r2SCAN gives Sc5O5N (space group #12) an elastic constant C46 of -0.5 GPa.
r2SCAN+rVV10 gives RbNa2LiCl4 (space group Cmcm) an electron density-of-states effective mass of 0.43 m_e, a 300 K effective density of conduction-band states NC of 7.1e+18 per cm³, a CB1–CB2 separation of 0.85 eV, an effective hole mass of 3.9 m_e, a DOS effective mass m*_DOS (holes) of 4.3 m_e and a valence band effective density of states Nv at 300 K of 2.2e+20 per cm³.
r2SCAN+rVV10 shifted to the HSE06 gap gives NiH6I2 (space group #12) a static refractive index n(0) of 1.86, a high-frequency relative permittivity of 3.46, a refractive index n (λ = 589 nm) of 1.94, a birefringence Δn at long wavelengths of 0.450, a Δn(589 nm) of 0.540 and an optical absorption edge at 1 μm⁻¹ (direct transitions only) of 3.01 eV.
r2SCAN+rVV10 predicts that Rb2Te2 (space group P-62m) has a formation energy from the elements of -1.0 eV per atom.